Simulation summary

gas-phase dissociative ionization e⁻ + BMe2(OMe) → BMe2⁺ + OCH3 + 2 e⁻; r2SCAN-D4//ωB97X-D3(BJ) (remark: not checked against measurements); thermochemical threshold energy at 0 K: 11.58 eV
beta-N4Si3, antimony at the nitrogen position (Sb_N), charge +1, spin 1/2, on the N site with 3 Si at a mean 1.74 Å, about Cs symmetry, nucleus: N with 3 Si at 1.72 to 1.76 Å, 2.87 Å from the atom with the most spin, mean of 2 alike; hybrid DFT (HSE06) (remark: this charge is never the stable one); net p spin on the atom (in its PAW sphere): 0.033 electrons
gas-phase dissociation 1-C4H8⁺ → allyl⁺ + CH3, parent molecule: 1-butene, allyl: allyl radical; ωB97M-V//ωB97X-D3(BJ) (remark: not checked against measurements); dissociation energy at 0 K: 1.90 eV
(OH + H)/Si(100)-(2×1) (one pair per dimer, all OH on one side of the row), N atom (in a molecule with no bond to the surface; bonded to 2 H and C; accepting an H bond from O, donating an H bond to O) of intact adsorbed aniline, coverage 0.85 per nm²; r2SCAN ΔSCF on r2SCAN+rVV10 geometries; core-level N 1s binding energy (from the vacuum level of the adsorbate-free surface, calibrated to one measured line): 404.35 eV
third transition state in the aqueous cleavage of the Si-O bond of Si(OH)3-OHf(OH)3 (a cluster model of a silicate of Hf) by OH⁻, 3 further explicit waters, etchant at 1 mol/L, associative path; at this point: Si-O breaks; ωB97M-V/SMD//B3LYP-D4; Si-O Wiberg bond order (bond to the leaving group): 0.23; intrinsic atomic orbital charge on the central Si: 1.89 e; intrinsic atomic orbital charge on the leaving O: -0.86 e
amorphous InGaZnO4 quenched at 3 K/ps, O atom (bonded to 2 In, 1 Ga and 1 Zn; 3.77 Å from the defect) at an O vacancy holding one H (charge +1; as H on metal; the missing O was bonded to 1 In, 1 Ga and 2 Zn; nearest metals Zn at 1.7 Å, Zn at 1.8 Å, Ga at 2.1 Å, In at 3.0 Å and Zn at 3.2 Å); DFT (r2SCAN) (remark: not checked against measurements; a learned potential made the glass; includes a lasting rearrangement of the glass; without the cell's charged background, about 0.2 eV higher per unit of positive charge; with the core hole its sign may differ); initial-state O 1s binding-energy shift (relative to its element's mean in the defect-free film): 0.74 eV; initial-state O 1s binding-energy shift (relative to the same atom without the defect): 0.38 eV
monoclinic HfO2 in P21/c, silver at the hafnium position (Ag_Hf); hybrid DFT (HSE06); distance from the Ag atom to its nearest neighbour, O (charge -2): 2.05 Å; displacement of the Ag atom from the lattice site (charge -2): 0.48 Å; distance from the Ag atom to its nearest neighbour, O (charge -3): 2.24 Å; displacement of the Ag atom from the lattice site (charge -3): 0.09 Å
amorphous In-Zn oxide (In:Zn = 1:2), O atom (bonded to 2 In and 1 Zn; to 2 In and 2 Zn without the defect; 3.46 Å from the defect) at an O vacancy holding one H (charge +1; as H on metal; the missing O was bonded to 1 In and 2 Zn; nearest metals Zn at 1.9 Å, In at 2.0 Å, Zn at 2.0 Å, In at 3.2 Å and Zn at 3.3 Å); DFT (r2SCAN) (remark: not checked against measurements; a learned potential made the glass; without the cell's charged background, about 0.2 eV higher per unit of positive charge; with the core hole its sign may differ); initial-state O 1s binding-energy shift (relative to its element's mean in the defect-free film): -0.01 eV; initial-state O 1s binding-energy shift (relative to the same atom without the defect): -0.16 eV
H-terminated Si(001)-(2×1), reaction GeCl2(g) + H* → GeHCl2* (insertion in a surface bond) at a surface Ge atom next to Si, 2.36 nm² cell; r2SCAN+rVV10 (remark: not checked against measurements); activation barrier (from the adsorbed state): 1.18 eV; transition-state energy (relative to the separated reactants): 0.52 eV; reverse barrier: 1.66 eV; overall barrier (largest rise from any state to a later one): 1.18 eV
AbbA CbA-stacked antiparallel heterobilayer of ZrS2 on GaSe, sites lettered from the bottom, anions in capitals, strained to a common lattice; HSE06 on r2SCAN+rVV10 geometries (remark: not checked against measurements); valence band maximum relative to the vacuum above (at 0.17 of the way from Γ to K): -6.288 eV; share of the valence band maximum on layer 1 from the bottom: 91 %; share of the valence band maximum on layer 2 from the bottom: 9 %; conduction band minimum relative to the vacuum above (at M): -5.051 eV; share of the conduction band minimum on layer 1 from the bottom: 1 %; share of the conduction band minimum on layer 2 from the bottom: 99 %
gas-phase protolysis Pt(acac)2 + N2H4 → Pt(NH2NH)(acac) + Hacac, Hacac: acetylacetone (enol), acac: acetylacetonate; PW6B95-D3(BJ)//ωB97X-D3(BJ) (remark: the same calculation in ωB97M-V missed its lab check on transition metals' reaction enthalpies); reaction enthalpy at 298 K: 65.0 kJ/mol
the gas-phase dissociative electron attachment e⁻ + Rh(allyl)(CO)3 → Rh(allyl)(CO)2⁻ + CO; r2SCAN-D4//ωB97X-D3(BJ) (remark: not checked against measurements); thermochemical threshold energy at 0 K: 0.02 eV
asymmetric 52.2° grain boundary (5 -11 3)/(-5 -9 7) (Σ31) in bcc W; r2SCAN + Landauer transport (remark: this method missed its lab check); specific resistance: 1.46 fΩ m²; mean electron reflection probability (incident from the (5 -11 3) grain): 55.7 %; mean electron reflection probability (incident from the (-5 -9 7) grain): 54.9 %; Landauer conductance per area: 0.3776 ×10¹⁵ S/m²
aqueous cleavage of the Ga-O bond of Ga(OH)2(H2O)-OIn(OH)2(H2O) (a cluster model of an oxide of In, Ga, Zn or Sn, such as IGZO or ITO) by HF with H3O⁺, 3 further explicit waters, etchant at 1 mol/L, its parts already together, a path on which the metal first binds the new group; ωB97M-V/SMD//B3LYP-D4 (remark: this method missed its lab check; the metal has fewer neighbors than in many solids, so may react far more easily than its film; the metal may hold too few waters; ωB97M-V's barriers on metals are below measured ones; forms with a further bridge, which can be much lower, were left out); Gibbs energy barrier at 25 °C (largest rise from the reactants or any minimum reached first): 57.3 kJ/mol; log10 of the Eyring rate per bond in s⁻¹ (25 °C, 1 mol/L of preassociated etchant): 2.8
4H-CSi in P63mc, complex of a nitrogen interstitial and a nitrogen interstitial (N_i–N_i), 4H polytype, charge +1, spin 1/2, about C1 symmetry, nucleus: Si with 4 C at 1.85 to 1.90 Å, 2.77 Å from the atom with the most spin; hybrid DFT (HSE06) (remark: this charge is never the stable one; the isotropic part lacks core polarization); isotropic ²⁹Si hyperfine coupling a: -95.6 MHz; axial ²⁹Si hyperfine coupling b (A∥ = a + 2b): -14.6 MHz
rutile (O2Ti), gallium at the titanium position (Ga_Ti), charge -1, atom: Ti with 6 O at 1.90 to 2.05 Å, 3.5 Å from the defect; HSE06 ΔSCF on r2SCAN geometries (remark: such values missed their lab check, which had only other elements); core-level Ti 2p binding-energy shift (relative to the perfect crystal): -0.08 eV
arsenic-doped 4H-SiC (P6_3mc) containing 1.0×10²¹ cm⁻³ of substitutional As_C (2.08% of that sublattice), periodic array of neutral dopants, site beside 4 Si (hexagonal), at the undoped r2SCAN lattice, site symmetry 3m, no spin-orbit coupling; TASK on r2SCAN geometries (remark: the same calculation in HSE06 missed its lab check; another form is close in energy, and other methods may prefer it); optical effective mass of the electrons: 0.424 m_e; unscreened plasma energy: 1.81 eV
bcc Mo(110) / 29 O atoms per nm² / hcp Ru(0001) junction, listed from the bottom up, matched at 14:15 surface cells, strained by up to 1.4%, each crystal's close-packed rows turned from the last one's by 11°; PBEsol + Landauer transport (remark: the same calculation in r2SCAN missed its lab check on sharp joins of pure metals; an idealized interface; its magnetic state is unsure; a lower structure may exist); specific resistance of one spin channel alone (spin up): 15.2 fΩ m²; specific resistance of one spin channel alone (spin down): 14.5 fΩ m²
an N vacancy near the interface of Si3N4 on the polar faces of Al0.25Ga0.75N, 3.7 Å into the amorphous Si3N4 from interface 2, the N face, (000-1), of Al0.25Ga0.75N against Si3N4, at a site bonded to 3 Si; DFT (r2SCAN) (remark: one site in one model; a metastable level in HSE06; includes a wider rearrangement of the stack; the carrier is trapped on other atoms nearby; not converged with the cell's size; the same calculation in HSE06 missed its lab check); transition level above valence band of Al0.25Ga0.75N (+1/0): 1.05 eV
amorphous ternary oxide containing gallium and zinc in a mole ratio of 1 to 1, Ga atom (bonded to 4 O; 3.87 Å from the defect) at interstitial H (charge -1; as H on metal; nearest metals Zn at 1.6 Å, Ga at 2.2 Å, Ga at 2.4 Å, Ga at 2.9 Å and Ga at 3.0 Å); LAK on r2SCAN geometries (remark: such values missed their lab check; a learned potential made the glass; usually not the lowest form at this charge); quadrupole coupling C_Q of ⁷¹Ga: 8.2 MHz
SiBrCl3 adsorbate on the Si termination of HfSi(210) (axis convention b < c < a); r2SCAN+rVV10//rev-vdW-DF2 (remark: the same calculation in rev-vdW-DF2 missed its lab check); adsorption energy (negative if bound): -0.78 eV; formation energy (against HCl(g), SiH4(g), HBr(g) and H2(g)): -4.04 eV
α-Al2O3(0001) slab with a fluorinated surface holding 15.3 F per nm², ligand transfer F* + Al(CH3)3 → CH3* + AlF(CH3)2, which hands CH3 to a top Al atom (originally bonded to 3 O and 3 F), 1.37 nm² cell; ωB97M-V//r2SCAN+rVV10 (remark: not checked against measurements; a surface atom is also pulled from its site; the product has a lower form); reaction energy (from the separated reactants to the separated products): 2.04 eV; desorption energy of the gaseous product: 1.80 eV
gas-phase dissociative electron attachment e⁻ + Cu(NEtMe) → Cu⁻ + NEtMe; PBE0-D3(BJ)//ωB97X-D3(BJ) (remark: not checked against measurements); thermochemical threshold energy at 0 K: 0.65 eV
wurtzite AlN doped with 16.7% La on the cation sites, (0001) film at -2% biaxial strain, one quasi-random Al40La8N48 cell, uniform polarization reversal through the layered hexagonal structure; HSE06 on r2SCAN+rVV10 geometries; computed band gap (at the transition state): 2.64 eV
one Sb atom on freestanding single-layer h-BN with an isolated B monovacancy; r2SCAN+rVV10 (remark: not checked against measurements; the top is a crossing of two electronic states; leaving the opening costs more); barrier to pass through the sheet from where it lands: 6.55 eV
pristine ruthenium (0001) substrate, surface Ru atom (bonded to 9 Ru, and to O and C of the adsorbate; level with the adsorbate-free surface's top heavy atom) beside reacted tricarbonyl(2,3-dimethylbutadiene)ruthenium (split into C8H10O2Ru (on Ru) and CO (on Ru)), coverage 0.99 per nm²; r2SCAN ΔSCF on r2SCAN+rVV10 geometries (remark: its lab check passed, but had no case like this; other products may be lower); core-level Ru 3d5/2 binding energy (from the Fermi level, calibrated to one measured line): 279.86 eV; core-level Ru 3d5/2 binding-energy shift (relative to the substrate's own line): -0.13 eV; initial-state part of the Ru 3d5/2 shift (relative to the substrate's own line): -0.08 eV; final-state (screening) part of the Ru 3d5/2 shift (relative to the substrate's own line): -0.05 eV
gas-phase reaction RhCp(CO)(PMe3) → RhCp(PMe3) + CO; PBE0-D3(BJ); Rh-C distance to the leaving ligand in the reactant: 1.810 Å; total Wiberg-Mayer bond order to the leaving ligand: 1.19; relaxed force constant of the bond that breaks: 388 N/m; Bader charge on the leaving ligand in the reactant: -0.26 e; electronic dissociation energy to unrelaxed fragments: 282 kJ/mol
amorphous WO3, OH coverage 4.1 nm⁻² (native WOx model), reaction O-[C3H9Si]* + MoCl5 → O-MoCl4* + [C3H9Si]Cl at a full inhibitor layer of (dimethylamino)trimethylsilane (bound by SiMe3(NMe2) + H* → SiC3H9* + C2H7N; 2.7 per nm²), less one molecule per cell,, 1.46 nm² cell; r2SCAN+rVV10 (remark: an unconfirmed saddle; one patch of a glass that a learned potential made); reacting Si-Cl distance at the transition state: 2.49 Å; reacting Mo-O distance at the transition state: 2.00 Å; reacting Si-O distance at the transition state: 2.21 Å; reacting Mo-Cl distance at the transition state: 2.44 Å
Al(CH3)2Cl on Al/Ni-terminated NiAl(110); r2SCAN+rVV10//rev-vdW-DF2 (remark: the same calculation in rev-vdW-DF2 missed its lab check on binding energies); harmonic free energy of adsorption at 10 Pa (200 °C): 0.04 eV; harmonic free energy of adsorption at 10 Pa (300 °C): 0.31 eV; harmonic free energy of adsorption at 10 Pa (400 °C): 0.57 eV
the gas-phase dissociative electron attachment e⁻ + Ir(CO)(PF3) → Ir(CO) + PF3⁻; CCSD(T)//ωB97X-D3(BJ) (remark: not checked against measurements); thermochemical threshold energy at 0 K: 2.27 eV
a single Ru adatom on fcc Co(111); RPBE; distance to the nearest Co atom (at its lowest site): 2.36 Å; height above the clean surface's outermost atom (at its lowest site): 1.82 Å; Bader charge (at its lowest site): -0.10 e; magnitude of its Hirshfeld spin moment (at its lowest site): 2.06 μB; energy in the hcp hollow less that in the fcc hollow: -0.066 eV
GaYZn in P63/mmc, r2SCAN structure; PBEsol + Boltzmann transport with a constant relaxation time (remark: the same calculation in r2SCAN missed its lab check on Hall coefficients for a constant mean free path; a component's sign depends on the scattering that is assumed); ordinary weak-field Hall coefficient at 295 K (negative if electron-like) (field along a): 2.34 ×10⁻¹⁰ m³/C; ordinary weak-field Hall coefficient at 295 K (negative if electron-like) (field along c): 3.82 ×10⁻¹⁰ m³/C; ordinary weak-field Hall coefficient at 295 K (negative if electron-like) (averaged over directions): 2.83 ×10⁻¹⁰ m³/C